Crystal & Space group & System & experimental value & Theory & Result \\
\hline
orthorhombic Cs$_{5}$Fe$_{3}$O$_{6}$ (cesium iron oxide) & P2$_{1}$2$_{1}$2$_{1}$ & - & - & r²SCAN+U & volume 23.1 Å3/atom \\
Ag2ZnSb & P4/nmm & - & - & r²SCAN+rVV10 & formation energy 0.00 eV per atom \\
CoO & P63/mmc & - & CoO (fcc, Fm-3m): density 6.45 g/cm³ & r²SCAN+U & density 6.39 g/cc \\
monoclinic PbCrO$_{4}$ (lead chromium oxide) & P2$_{1}$/c & (110) surface & - & r²SCAN+rVV10 & VBM depth below vacuum (semi-local functional) 7.48 eV; electron affinity at the semilocal level 5.52 eV \\
alpha-SnS & - & - & density 5.197 g/cm³ (herzenbergite, calculated from cell, X-ray), cohesive energy 682 kJ/mol (heats of formation) & r²SCAN+rVV10 & density 5.10 g/cc; energy above the convex hull of competing phases -87 meV/atom; cohesive energy E$_{c}$ 3.79 eV per atom \\
orthorhombic Na$_{3}$GaAs$_{2}$ (sodium gallium arsenide) & Ibam & - & - & r²SCAN & density 3.27 g/cc; energy above the convex hull of competing phases 0 meV/atom; cohesive energy E$_{c}$ 2.53 eV per atom \\
tetragonal Ag1 Ge1 Sb2 & I$\bar{4}$2d & - & - & r²SCAN+rVV10 & density 6.02 g/cc; energy above the convex hull of competing phases 185 meV/atom; cohesive energy E$_{c}$ 3.02 eV per atom; electronic density of states at the Fermi level N(E$_{F}$) 0.41 per eV per atom \\
rhombohedral Y-Mg-Co-Ni compound Y$_{2}$MgCo$_{5}$Ni$_{4}$ & R3m & - & - & r²SCAN & formation energy -0.19 eV per atom \\